Calculated properties

When a neutral Si-on-Ge antisite (site 7 of 10) in Ge5Si3 (space group P1) (32-atom cell) is calculated with HSE06@PBE, the calculated widest gap near the Fermi level is 0.839 eV and the calculated gap between filled and empty levels is 0.839 eV.